BaSn (Cmcm), (001) surface, 4.7 Å film / DFT-PBE / surface energy: 0.49 J/m2
AlGaInAs3(11-20) surface (P3m1), 6.2 Å slab / DFT-PBEsol / surface energy: 0.68 J/m2
PtCu2 (Immm), (001) surface, 11.9 Å film / MACE-MPA-0 (machine-learned potential) / surface energy: 1.35 J/m2
Cr3Te4(001) surface (C2/m), 12.3 Å slab / PET-OMat-S (machine-learned potential) / surface energy: 0.77 J/m2
hcp Ir(11-20) surface, 4.1 Å slab / DFT-PBE / surface energy: 2.74 J/m2
HfTaNbC3 (I4mm), (110) surface, 6.7 Å film / DFT-r2SCAN / surface energy: 1.60 J/m2
L12 FeNi3(111) surface (Pm-3m), 4.0 Å slab / EAM (force field) / surface energy: 1.67 J/m2
Al2CO (P-6m2), (11-20) surface, 5.2 Å film / PET-OMat-S (machine-learned potential) / surface energy: 1.38 J/m2
PtPdTe2(11-20) surface (R3m), 6.0 Å slab / DFT-PBEsol / surface energy: 0.61 J/m2
SnNi2Sc2(100) surface (P4/mbm), 3.6 Å slab / SevenNet-l3i5 (machine-learned potential) / surface energy: 1.24 J/m2
Zr5CN4(110) surface (I4/mmm), 9.2 Å slab / DFT (LDA) (remark: doubtful: it includes the strain energy of another functional's geometry) / surface energy: 1.84 J/m2
beta-MoGe2 (I4/mmm), (101) surface, 9.3 Å film / DFT-r2SCAN (remark: doubtful: it includes the strain energy of another functional's geometry) / surface energy: 1.66 J/m2
hexagonal CdTe(10-10) surface (P63mc), 11.8 Å slab / DFT-PBEsol (remark: doubtful: it includes the strain energy of another functional's geometry) / surface energy: 0.23 J/m2
B2 ScRh (Pm-3m), (110) surface, 6.8 Å film / rVV10 / surface energy: 1.81 J/m2
NaCl-type SrS(110) surface, 12.7 Å slab / revPBE+D3(BJ) / surface energy: 1.14 J/m2
TiNiGe (Pnma), (001) surface, 10.6 Å film / DFT-PBE (remark: doubtful: it includes the strain energy of another functional's geometry) / surface energy: 2.29 J/m2